Computed values

Within r2SCAN+rVV10, Na adatom on a free-standing h-BN monolayer with a 21.8° 5-7 grain boundary with B-B bonds (binding site reached from above the sheet) (remark: this method missed its lab check) is found to have a height above the mid-plane of the sheet of 2.45 Å.
one Al atom on free-standing monolayer 1H-MoS2 with O in place of one S of the upper face (at the transition state for passing through) was studied in r2SCAN+rVV10, where its height above the mid-plane of the sheet equals -1.03 Å, its QB(Al) equals 2.37 e, its local magnetic moment on the Al atom from Hirshfeld partitioning equals 0.08 μ_B, its total magnetisation equals 1 μ_B, its distance of closest approach between Al and O atoms equals 1.84 Å and its distance of closest approach between Al and S atoms equals 2.09 Å.
Within rev-vdW-DF2, Nb adatom on free-standing O-doped 1H-TaS₂ monolayer (one upper-face S replaced by O) (transition-state structure for through-plane migration across the sheet) is found to have a height above the mid-plane of the sheet of -0.35 Å, a QB(Nb) of 1.43 e, a local magnetic moment on the Nb atom from Hirshfeld partitioning of 0.00 μ_B, a total magnetisation of 0 μ_B, a distance of closest approach between Nb and O atoms of 2.01 Å and a distance of closest approach between Nb and S atoms of 2.31 Å.
Within r2SCAN+rVV10, free-standing monolayer 1T-PtSe₂ with one Pt vacancy and one adsorbed Ir atom (binding site reached from above the sheet) (remark: this method missed its lab check) is found to have a height above the mid-plane of the sheet of 1.60 Å.
Within r2SCAN+rVV10, one Mo atom on substrate-free monolayer 1H-WSe₂ with one vacant W site (adsorption site on approach from below) (remark: this method missed its lab check) is found to have a height above the mid-plane of the sheet of -2.40 Å.
Within r2SCAN+rVV10, one Cr atom on free-standing monolayer 1T-HfSe2 with one Se vacancy in the upper face (at the transition state for passing through) is found to have a height above the mid-plane of the sheet of 0.34 Å, a QB(Cr) of 0.38 e, a local magnetic moment on the Cr atom from Hirshfeld partitioning of 4.45 μ_B, a total magnetisation of 6 μ_B, a distance of closest approach between Cr and Se atoms of 2.70 Å and a distance of closest approach between Cr and Hf atoms of 2.72 Å.
Within r2SCAN+rVV10, a single Rh adatom on suspended single-layer 1H-MoS₂ containing one S vacancy in its upper face, at 4% biaxial tension (binding site reached from above the sheet) (remark: this method missed its lab check) is found to have a height above the mid-plane of the sheet of 1.69 Å.
single Li atom on S-deficient freestanding monolayer 1H-MoS₂, one S atom removed from the top surface (transition-state structure for through-plane migration across the sheet) was studied in r2SCAN+rVV10, where its height above the mid-plane of the sheet equals 0.01 Å, its QB(Li) equals 0.79 e, its local magnetic moment on the Li atom from Hirshfeld partitioning equals 0.08 μ_B, its total magnetisation equals 3 μ_B, its distance of closest approach between Li and Mo atoms equals 2.17 Å and its distance of closest approach between Li and S atoms equals 2.31 Å.
individual Sn atom on a free-standing 1H-MoS₂ membrane with a defect cut from its upper face by removing one Mo and three S atoms bonded to it (binding site reached from above the sheet) was studied in r2SCAN+rVV10 (remark: this method missed its lab check), where its height above the mid-plane of the sheet equals 2.12 Å.
Within r2SCAN+rVV10, one Bi atom on substrate-free monolayer 1H-WSe₂ with one vacant W site (adsorption site on approach from below) (remark: this method missed its lab check) is found to have a height above the mid-plane of the sheet of -2.84 Å.
Within rev-vdW-DF2, one Ti atom on free-standing monolayer 1H-NbS2 with one S vacancy in the upper face (where it lands from below) (remark: the same calculation in r2SCAN+rVV10 missed its lab check) is found to have a height above the mid-plane of the sheet of -2.32 Å.
Sb single atom + V_Se(top) in free-standing InSe monolayer (transition-state structure for through-plane migration across the sheet) was studied in r2SCAN+rVV10, where its height above the mid-plane of the sheet equals -2.27 Å, its QB(Sb) equals -0.09 e, its local magnetic moment on the Sb atom from Hirshfeld partitioning equals 0.14 μ_B, its total magnetisation equals 1 μ_B, its distance of closest approach between Sb and Se atoms equals 2.54 Å and its distance of closest approach between Sb and In atoms equals 2.74 Å.
one molybdenum atom on an unsupported 1T-phase TiS₂ monolayer with one sulfur vacancy on the upper side (binding site reached from above the sheet) was studied in r2SCAN+rVV10 (remark: this method missed its lab check), where its height above the mid-plane of the sheet equals 1.81 Å.
Ir single atom + V_Se(top) in free-standing InSe monolayer (transition-state structure for through-plane migration across the sheet) was studied in r2SCAN+rVV10, where its height above the mid-plane of the sheet equals -1.66 Å, its QB(Ir) equals -0.38 e, its local magnetic moment on the Ir atom from Hirshfeld partitioning equals 0.48 μ_B, its total magnetisation equals 1 μ_B, its distance of closest approach between Ir and Se atoms equals 2.48 Å and its distance of closest approach between Ir and In atoms equals 2.52 Å.
Within r2SCAN+rVV10, one lithium atom on an unsupported 1T-phase ZrS₂ monolayer with one sulfur vacancy on the upper side (transition-state structure for through-plane migration across the sheet) is found to have a height above the mid-plane of the sheet of -0.05 Å, a QB(Li) of 0.85 e, a local magnetic moment on the Li atom from Hirshfeld partitioning of 0.00 μ_B, a total magnetisation of 1 μ_B, a distance of closest approach between Li and S atoms of 2.31 Å and a distance of closest approach between Li and Zr atoms of 2.65 Å.
one tantalum atom on an unsupported 1T-phase PtS₂ monolayer with one sulfur vacancy on the upper side (adsorption site on approach from below) was studied in r2SCAN+rVV10 (remark: this method missed its lab check), where its height above the mid-plane of the sheet equals -2.13 Å.
Zn adatom on free-standing O-doped 1H-MoS₂ monolayer (one upper-face S replaced by O) (transition-state structure for through-plane migration across the sheet) was studied in r2SCAN+rVV10, where its height above the mid-plane of the sheet equals 0.65 Å, its QB(Zn) equals 0.78 e, its local magnetic moment on the Zn atom from Hirshfeld partitioning equals 0.00 μ_B, its total magnetisation equals 0 μ_B, its distance of closest approach between Zn and O atoms equals 1.84 Å and its distance of closest approach between Zn and S atoms equals 2.25 Å.
one W atom on free-standing monolayer 1H-MoTe2 with O in place of one Te of the upper face (where it lands from above) was studied in r2SCAN+rVV10 (remark: this method missed its lab check), where its height above the mid-plane of the sheet equals -0.02 Å.
one Cs atom on free-standing monolayer h-BN with a single N vacancy (at the transition state for passing through) was studied in r2SCAN+rVV10, where its height above the mid-plane of the sheet equals -0.17 Å, its QB(Cs) equals 0.79 e, its local magnetic moment on the Cs atom from Hirshfeld partitioning equals 0.23 μ_B, its total magnetisation equals 2 μ_B, its distance of closest approach between Cs and B atoms equals 2.41 Å and its distance of closest approach between Cs and N atoms equals 2.43 Å.
one Ta adatom on free-standing monolayer h-BN with a Stone-Wales defect (transition-state structure for through-plane migration across the sheet) was studied in r2SCAN+rVV10 (remark: the atom heals the defect; the saddle is unconfirmed), where its height above the mid-plane of the sheet equals 1.77 Å, its QB(Ta) equals 0.79 e, its local magnetic moment on the Ta atom from Hirshfeld partitioning equals 0.93 μ_B, its total magnetisation equals 1 μ_B, its distance of closest approach between Ta and N atoms equals 2.15 Å and its distance of closest approach between Ta and B atoms equals 2.23 Å.
Within r2SCAN+rVV10, one vanadium atom on an unsupported 1T-phase HfS₂ monolayer with one sulfur vacancy on the upper side (transition-state structure for through-plane migration across the sheet) is found to have a height above the mid-plane of the sheet of -0.02 Å, a QB(V) of 0.53 e, a distance of closest approach between V and S atoms of 2.41 Å, a distance of closest approach between V and Hf atoms of 2.58 Å and an E_def of the sheet of 0.96 eV.
one potassium atom on an unsupported 1T-phase SnS₂ monolayer with one sulfur vacancy on the upper side (transition-state structure for through-plane migration across the sheet) was studied in r2SCAN+rVV10, where its height above the mid-plane of the sheet equals -0.52 Å, its QB(K) equals 0.75 e, its local magnetic moment on the K atom from Hirshfeld partitioning equals 0.04 μ_B, its total magnetisation equals 1 μ_B, its distance of closest approach between K and S atoms equals 2.81 Å and its distance of closest approach between K and Sn atoms equals 3.41 Å.
Ag adatom on free-standing O-doped 1H-MoS₂ monolayer (one upper-face S replaced by O) (adsorption site on approach from below) was studied in r2SCAN+rVV10 (remark: this method missed its lab check), where its height above the mid-plane of the sheet equals -3.58 Å.
one Sb adatom on free-standing monolayer h-BN with a Stone-Wales defect (transition-state structure for through-plane migration across the sheet) was studied in r2SCAN+rVV10 (remark: the atom heals the defect), where its height above the mid-plane of the sheet equals -0.11 Å, its QB(Sb) equals 1.28 e, its local magnetic moment on the Sb atom from Hirshfeld partitioning equals 0.44 μ_B, its total magnetisation equals 1 μ_B, its distance of closest approach between Sb and N atoms equals 1.94 Å and its distance of closest approach between Sb and B atoms equals 2.31 Å.